First-principles data

silicon(001) contacted by rhenium was studied in DFT-r2SCAN, where its interface energy E_int equals 0.995 J/m². Within r²SCAN+rVV10 with HSE06 band edges, the germanium dioxide (100) (P42/mnm)/aluminum tantalate (001) (Pbcn) heterojunction is found to have a valence-band edge of the film above that of the substrate of 0.496 eV and a conduction-band edge of the film above that of the substrate of -0.737 eV. The (110) surface of Zr5Te4 in I4/m was studied in DFT-r2SCAN, where its surface energy per unit area equals 0.49 J/m². Within r²SCAN+rVV10 with HSE06 band edges, the MgO2H2(0001) (P-3m1)/tungsten disulfide (0001) (P63/mmc) heterojunction is found to have a valence-band edge of the film above that of the substrate of -0.507 eV and a conduction-band edge of the film above that of the substrate of 4.53 eV. Within r²SCAN+rVV10 with HSE06 band edges, the magnesium oxide (100) (Fm-3m)/KHoS2(10-14) (R-3m) heterojunction (remark: 4f levels left out) is found to have a valence-band edge of the film above that of the substrate of -0.582 eV and a conduction-band edge of the film above that of the substrate of 2.93 eV. the titanium nitride (001)/Al-terminated 211 MAX-type vanadium aluminum carbide (0001) interface was studied in r²SCAN+rVV10, where its work of separation W_sep equals 1.51 J/m², its work of adhesion (capped at twice the metal surface energy) equals 1.51 J/m², its contact angle θ equals 98.7 deg and its interlayer distance at the interface equals 2.38 Å. P63/mmc Ti2AlN(0001) on F-43m GaSb(111)A, fit 2 was studied in r²SCAN+rVV10, where its shortest distance across the interface equals 2.59 Å and its dipole-induced potential shift at the interface equals 0.879 eV. Within HSE06 + SOC, the SiGe (Ge content 90.625%)/GaAsSb (Sb content 25%) heterojunction grown on GaAs(110) is found to have a valence-band edge of the first layer above that of the second layer of 0.147 eV, a computed bandgap of the first layer of 0.745 eV and a computed bandgap of the second layer of 0.959 eV.